DFT results

| Formula | Space group | System | Functional | Formation energy with Fermi level at valence band top (charge +1) [eV] | Formation energy with Fermi level at valence band top (charge 0) [eV] | Formation energy with Fermi level at valence band top (charge -1) [eV] |
|---|---|---|---|---|---|---|
| CdZnTe2 | P-4m2 | Tb on Cd's site, in the growth that favours it most | r²SCAN+rVV10 with HSE06 band edges | 0.33 | 2.14 | 4.22 |